First-principles data

## K3GaP2 in Ibam
DFT-r2SCAN results
formation energy: -0.54 eV per atom